Simulation summary

compound	case	functional	remark	Hirshfeld magnetic moment of In [μB]	total spin moment of the cell [μB]
single In atom on free-standing 1H-MoS₂ monolayer with a double O_S substitution at one S column	where it lands	r2SCAN+rVV10	the spin state depends on the k-mesh	0.00	1